| Formula | Symmetry | System | Theory | Result |
|---|---|---|---|---|
| Ba2AuZn3 | Fmmm, #69 | - | HSE06 | density of states within about 0.4 eV of the Fermi level 0.587 states/eV per atom |
| TiTaRuCo | Pmmm, #47 | Mn at the Ta position, sublattice concentration 1/8 | r2SCAN+rVV10 | density of states within about 0.4 eV of the Fermi level 0.479 states/eV per atom; spin polarisation near the Fermi level 48.84 %; net spin moment of the cell 16.38 μB; largest spin moment on one atom 3.845 μB |
| Li4La3SbO8 | I4mm, #107 | - | HSE06 | density 5.112 g/cm³; mean distance to the nearest neighbour 2.110 Å; lattice constant a 4.943 Å; lattice constant c 18.46 Å; mean distance from La to its nearest neighbour 2.136 Å; mean distance from Sb to its nearest neighbour 1.923 Å |
| MgAl2Se4 | P-42m, #111 | - | HSE06 | theoretical widest gap near the Fermi level 3.054 eV; theoretical gap between filled and empty levels 3.054 eV |
| Co3Pd2Ni3 | R3m, #160 | (11-20) facet, 5.1 Å slab | r2SCAN | net moment 1.1 μB per atom |
| La3Al2Sn2 | Immm, #71 | (100) facet, 4.4 Å slab | HSE06 | theoretical band gap 0.0 eV |
| BaHfP2 | R-3m | (11-20) surface, 3.9 Å film | HSE06 | theoretical band gap 1.8 eV |
| K3NbO2Se2 | Fmm2 | - | r2SCAN | hole mass (harmonic mean over directions) 1.704 m_e; shear modulus (Hill average) 8.63 GPa; Young's modulus (Hill average) 21.81 GPa; Poisson's ratio (Hill average) 0.264; longitudinal speed of sound in a polycrystal 3.099 km/s; transverse speed of sound in a polycrystal 1.756 km/s |